Simulation summary

At the DFT (r2SCAN) level, the (100) surface of Mo8P5 [Pm] (ending in P over Mo and, on the other side, ending in P over 2 Mo) shows a mean surface energy of 2.11 J/m² and a mean tensile surface stress averaged over directions of 1.8 N/m.
According to DFT (r2SCAN), a (001)-oriented surface of Cr3Si4 [I4/mmm, no. 139] (terminated by Si over Cr) has a mean surface energy of 2.52 J/m² and a mean tensile surface stress averaged over directions of 1.9 N/m.
At the DFT (r2SCAN) level, the (001) surface of SmRhSi3 [I4mm] (ending in Sm over Si and, on the other side, ending in Rh over 2 Si) shows a mean surface energy of 1.75 J/m² and a mean tensile surface stress averaged over directions of 0.9 N/m.
At the DFT (r2SCAN) level, a (011)-oriented surface of alpha-La3Al11 (terminated by Al over Al and La) shows a mean surface energy of 1.11 J/m² and a mean tensile surface stress averaged over directions of 1.0 N/m.
According to DFT (r2SCAN), a (110)-oriented surface of Cr3Pt [Pm-3n, no. 223] (terminated by Cr over Cr and Pt and, on the other side, terminated by Cr over Pt) has a mean surface energy of 2.12 J/m² and a mean tensile surface stress averaged over directions of -0.7 N/m.
At the DFT (r2SCAN) level, a (001)-oriented surface of Mg7Sn [I4/mmm, no. 139] (terminated by 2 Mg over 2 Mg and MgSn and, on the other side, terminated by 2 Mg over MgSn) shows a mean surface energy of 0.81 J/m² and a mean tensile surface stress averaged over directions of 1.1 N/m.
At the r2SCAN+rVV10 level, a (100)-oriented surface of ordered AlSb0.5As0.5 [P-4m2, no. 115] (terminated by AlSb over AlAs and, on the other side, terminated by AlAs over AlSb) shows a mean surface energy of 0.81 J/m² and a mean tensile surface stress averaged over directions of 0.6 N/m.
According to DFT (r2SCAN), the (101) surface of BaMg2InGa [I4mm] (ending in half a plane of Ba over Mg) has a mean surface energy of 0.81 J/m² and a mean tensile surface stress averaged over directions of 0.4 N/m.
At the DFT (r2SCAN) level, a (11-20)-oriented surface of Ni2Si [P-62m, no. 189] (terminated by Ni over 3 Si and, on the other side, terminated by 2 Ni over Ni) shows a mean surface energy of 2.50 J/m² and a mean tensile surface stress averaged over directions of 2.6 N/m.
At the DFT (r2SCAN) level, a (110)-oriented surface of Tb4Fe3B6 [C2/m, no. 12] (terminated by a half layer of Tb over 2 B and Tb and, on the other side, terminated by a half layer of Tb over Tb, 2 B and Fe) shows a mean surface energy of 1.92 J/m² and a mean tensile surface stress averaged over directions of 1.9 N/m.
According to DFT (r2SCAN), a (10-11)-oriented surface of SrZn5 [P6/mmm, no. 191] (terminated by a half layer of Zn over Zn and Zn and, on the other side, terminated by a half layer of Zn over SrZn2) has a mean surface energy of 1.01 J/m² and a mean tensile surface stress averaged over directions of 0.9 N/m.
At the DFT (r2SCAN) level, a (111)-oriented surface of CaPt4Au [F-43m, no. 216] (terminated by 3 Pt over Au and, on the other side, terminated by Ca over Pt) shows a mean surface energy of 1.17 J/m² and a mean tensile surface stress averaged over directions of 1.1 N/m.
According to DFT (r2SCAN), a (210)-oriented surface of cubic Cu3N (terminated by Cu over Cu2N and, on the other side, terminated by Cu2N over Cu) has a mean surface energy of 1.14 J/m² and a mean tensile surface stress averaged over directions of 1.7 N/m.
According to DFT (r2SCAN), a (11-20)-oriented surface of zeta′-Ag2Ga (terminated by 2 Ag over 3 Ga and, on the other side, terminated by Ag over 2 Ag) has a mean surface energy of 0.87 J/m² and a mean tensile surface stress averaged over directions of 0.9 N/m.
At the DFT (r2SCAN) level, a (110)-oriented surface of Ni19Ge12 [C2, no. 5] (terminated by Ni5Ge3 over NiGe and, on the other side, terminated by Ni6Ge2 over NiGe2) shows a mean surface energy of 1.48 J/m² and a mean tensile surface stress averaged over directions of 2.4 N/m.
At the r2SCAN+rVV10 level, a (010)-oriented surface of Ag2HgGeTe2Se2 [Fmm2, no. 42] (terminated by HgGeSe2 over Te and, on the other side, terminated by Te over 2 Ag) shows a mean surface energy of 0.45 J/m² and a mean tensile surface stress averaged over directions of 0.9 N/m.
According to DFT (r2SCAN), the (100) surface of FeAl [P4/mmm] (ending in Fe over Al and, on the other side, ending in Al over Fe) has a mean surface energy of 2.27 J/m² and a mean tensile surface stress averaged over directions of 2.1 N/m.
According to DFT (r2SCAN), the (101) surface of Sr5AgGa2 [I4/mcm] (ending in Sr over Ag and, on the other side, ending in Ga over Sr and Sr) has a mean surface energy of 0.58 J/m² and a mean tensile surface stress averaged over directions of 0.1 N/m.
At the DFT (r2SCAN) level, the (0001) surface of La3PdAg2In3 [P-62m] (ending in La3Pd over Ag2In3 and, on the other side, ending in Ag2In3 over La3Pd) shows a mean surface energy of 1.14 J/m² and a mean tensile surface stress averaged over directions of 0.8 N/m.
According to DFT (r2SCAN), a (11-23)-oriented surface of ordered ZnTe0.2Se0.8 [R3m, no. 160] (terminated by Te over Zn and, on the other side, terminated by Zn over Se, Zn, Se, Zn, Se, Zn and Se) has a mean surface energy of 0.46 J/m² and a mean tensile surface stress averaged over directions of 0.2 N/m.
According to DFT (r2SCAN), a (001)-oriented surface of Sc2Mg2PtAuZn2 [P-4m2, no. 115] (terminated by AuZn over ScMg and, on the other side, terminated by ScMg over PtZn) has a mean surface energy of 1.40 J/m² and a mean tensile surface stress averaged over directions of 1.5 N/m.
At the r2SCAN+rVV10 level, a (0001)-oriented surface of La5Sb3 [P6_3/mcm, no. 193] (terminated by 2 La over La3Sb3 and, on the other side, terminated by La3Sb3 over 2 La) shows a mean surface energy of 0.91 J/m² and a mean tensile surface stress averaged over directions of 0.8 N/m.
According to DFT (r2SCAN), a (101)-oriented surface of CaIrGe3 [I4mm, no. 107] (terminated by Ca over Ge and, on the other side, terminated by Ge over Ge and Ir) has a mean surface energy of 0.96 J/m² and a mean tensile surface stress averaged over directions of 1.4 N/m.
At the DFT (r2SCAN) level, a (101)-oriented surface of TiAu4 [I4/m, no. 87] (terminated by a half layer of Au over Ti and, on the other side, terminated by a half layer of Au over Au and Au) shows a mean surface energy of 1.46 J/m² and a mean tensile surface stress averaged over directions of 2.0 N/m.
At the DFT (r2SCAN) level, the (10-11) surface of TiNbC [P3m1] (ending in Nb over C and, on the other side, ending in Ti over C) shows a mean surface energy of 2.13 J/m² and a mean tensile surface stress averaged over directions of 1.6 N/m.
At the r2SCAN+rVV10 level, a (110)-oriented surface of Cu2InGaTe4 [I-42m, no. 121] (terminated by a half layer of Te over 2 Cu and, on the other side, terminated by a half layer of Te over InGaTe2) shows a mean surface energy of 0.69 J/m² and a mean tensile surface stress averaged over directions of 0.6 N/m.
At the DFT (r2SCAN) level, a (001)-oriented surface of wurtzite-derived Zn3WN4 (terminated by 3 N over Zn3W and, on the other side, terminated by N over Zn3W) shows a mean surface energy of 1.48 J/m², a filled surface states above valence top of 0.73 eV, an empty surface states below conduction bottom of 0.79 eV and a mean tensile surface stress averaged over directions of -1.8 N/m.
According to DFT (r2SCAN), a (100)-oriented surface of Np [Pnma, no. 62] (terminated by Np over Np) has a mean surface energy of 2.53 J/m² and a mean tensile surface stress averaged over directions of 3.4 N/m.
According to DFT (r2SCAN), a (101)-oriented surface of AgCuGa2Se4 [I-4, no. 82] (terminated by Ag over Se and Cu and, on the other side, terminated by Se over Ga) has a mean surface energy of 0.41 J/m² and a mean tensile surface stress averaged over directions of 0.0 N/m.
According to DFT (r2SCAN), the (110) surface of Mg2CdZnS4 [I-42m] (ending in S over 2 Mg and, on the other side, ending in CdZnS2 over S) has a mean surface energy of 0.59 J/m², a filled surface states above valence top of 0.12 eV and a mean tensile surface stress averaged over directions of 0.1 N/m.
According to DFT (r2SCAN), a (001)-oriented surface of ordered Mg0.125Zn0.875O [Cm, no. 8] (terminated by Zn2O2 over Zn2O2 and Zn2O2 and, on the other side, terminated by MgZnO2 over Zn2O2) has a mean surface energy of 1.19 J/m², a filled surface states above valence top of 0.46 eV and a mean tensile surface stress averaged over directions of -1.2 N/m.
At the DFT (r2SCAN) level, a (0001)-oriented surface of KCdZn2(BO3)2F [P-31c, no. 163] (terminated by Zn over BO3 and, on the other side, terminated by KF over Zn) shows a mean surface energy of 0.40 J/m² and a mean tensile surface stress averaged over directions of 0.3 N/m.